Computed values

With r2SCAN+rVV10, we obtain for a full inhibitor layer of butyl(dimethylamino)dimethylsilane (bound by SiMe2(nBu)(NMe2) → SiC8H20N* + ½ H2) on clean W(110) surface (1.48 nm² cell, 2.0 molecules per nm²) a mean C–W bond distance between adsorbate and surface of 2.35 Å, a mean N–W bond distance between adsorbate and surface of 2.41 Å, a mean Q_Bader of a molecule's largest adsorbed fragment of -0.67 e and a change in the cell's dipole moment from the uninhibited surface (positive if its positive end points outward) of 1.73 e Å.